Q: What does r2SCAN give for Ca12Zn6Al (Im-3)?
A: The DOS at E_F is 0.47 per eV per atom.

Task: estimate the r2SCAN result for AuNi2Pt (P4/mmm).
Answer: DOS at E_F 0.96 per eV per atom

Q: What does r2SCAN give for CuPt2Rh (R-3m)?
A: The DOS at E_F is 1.09 per eV per atom.

Task: estimate the r2SCAN result for LaY2Mg (P4/mmm).
Answer: DOS at E_F 0.82 per eV per atom

Task: estimate the r²SCAN+rVV10 result for In4GaS6 (Cc).
Answer: DOS at E_F 0.14 per eV per atom

Q: What does r2SCAN give for Sr2MgAu4Al3 (P-4m2)?
A: The DOS at E_F is 0.54 per eV per atom.

Q: What does r2SCAN give for HfMnCo2 (Fm-3m)?
A: The DOS at E_F is 0.38 per eV per atom.

Task: estimate the r2SCAN result for Al4AuBa2Pd (Amm2).
Answer: DOS at E_F 0.49 per eV per atom

Q: What does r2SCAN give for FePt9Y2 (P4/mmm)?
A: The DOS at E_F is 0.61 per eV per atom.

Task: estimate the r²SCAN+rVV10 result for InHF (C2/m).
Answer: DOS at E_F 0.064 per eV per atom

Task: estimate the r²SCAN+rVV10 result for Hg2GaCl (P21/m).
Answer: DOS at E_F 0.11 per eV per atom

Task: estimate the r2SCAN result for Al9Ir3Zr2 (Cmcm).
Answer: DOS at E_F 0.10 per eV per atom

Task: estimate the r2SCAN result for Au10Mg3Y4 (Cmce).
Answer: DOS at E_F 0.43 per eV per atom

Q: What does r2SCAN give for Pd12ScZr3 (P4/mmm)?
A: The DOS at E_F is 0.086 per eV per atom.

Q: What does r2SCAN give for ErTlZn (P63/mmc)?
A: The DOS at E_F is 0.48 per eV per atom.

Q: What does r2SCAN give for B3Co10Ti (Fm-3m)?
A: The DOS at E_F is 0.75 per eV per atom.

Task: estimate the r2SCAN result for NbV2W (P4/mmm).
Answer: DOS at E_F 1.15 per eV per atom

Task: estimate the r2SCAN result for BaPd2Sb2 (P4/nmm).
Answer: DOS at E_F 0.51 per eV per atom

Q: What does r2SCAN give for La3Ga2Sn3 (Cmcm)?
A: The DOS at E_F is 0.32 per eV per atom.

Task: estimate the r2SCAN result for beta-Zr (Im-3m).
Answer: DOS at E_F 1.69 per eV per atom

Q: What does r2SCAN give for Ca2Mg2Zn (R-3m)?
A: The DOS at E_F is 0.64 per eV per atom.

Q: What does r2SCAN give for InS6Ta2 (P-3m1)?
A: The DOS at E_F is 0.27 per eV per atom.

Task: estimate the r2SCAN result for Co2Y2Zr (P4/mbm).
Answer: DOS at E_F 0.94 per eV per atom

Q: What does r2SCAN give for P5Pd12 (I4/m)?
A: The DOS at E_F is 0.45 per eV per atom.

Q: What does r²SCAN+rVV10 give for As3Ba4 (I-43d)?
A: The DOS at E_F is 1.16 per eV per atom.

Q: What does r2SCAN give for SrMg5Zn2 (Immm)?
A: The DOS at E_F is 0.44 per eV per atom.

Task: estimate the r2SCAN result for Ga4Mg3Zn4 (Immm).
Answer: DOS at E_F 0.25 per eV per atom

Task: estimate the r2SCAN result for PdIn6Ge2 (P-62m).
Answer: DOS at E_F 0.42 per eV per atom

Q: What does r²SCAN+rVV10 give for InSbSeSn (R3m)?
A: The DOS at E_F is 0.057 per eV per atom.

Q: What does r2SCAN give for VPt12Sn3 (P4/mmm)?
A: The DOS at E_F is 0.38 per eV per atom.

Q: What does r2SCAN give for Mg8Ru (I4/mmm)?
A: The DOS at E_F is 0.29 per eV per atom.

Task: estimate the r2SCAN result for ScFeOs (Imma).
Answer: DOS at E_F 0.46 per eV per atom